Crystal	Symmetry	Case	Theory	Remark	Surface energy [J/m2]
CdSiN2	Pna21	(010) surface, 10.0 Å film	r²SCAN+SOC	doubtful: it includes the strain energy of another functional's geometry	1.9
ZrCu2In	Fm-3m	(110) surface, 4.5 Å film	r²SCAN+SOC	-	1.5
Pd6CuGa5	P2/m	(001) surface, 6.1 Å film	DFT-HSE06	doubtful: it includes the strain energy of another functional's geometry	1.1
La4Y4Sc	I4/mmm	(001) slab, 7.6 Å thick film	r²SCAN+SOC	doubtful: it includes the strain energy of another functional's geometry	0.9